Simulation summary

tetragonal Ga4CuPd3Ba2 (P-4m2) | DFT (r2SCAN) | L* (CIELAB colour): 87 | CIELAB a* (+ red, − green): -7 | CIELAB b* (+ yellow, − blue): 13 | C*: 15
Ca2FeAgN (P4/mmm) | DFT (r2SCAN) | L* (CIELAB colour): 77 | CIELAB a* (+ red, − green): -6 | CIELAB b* (+ yellow, − blue): 0.00 | C*: 6
orthorhombic CaLiGe2 (Pnma) | DFT (r2SCAN) | L* (CIELAB colour): 68 | CIELAB a* (+ red, − green): -4 | CIELAB b* (+ yellow, − blue): -6 | C*: 7
tetragonal Pt3Ca5 (I4/mcm) | DFT (r2SCAN) | L* (CIELAB colour): 79 | CIELAB a* (+ red, − green): 0.00 | CIELAB b* (+ yellow, − blue): 20 | C*: 20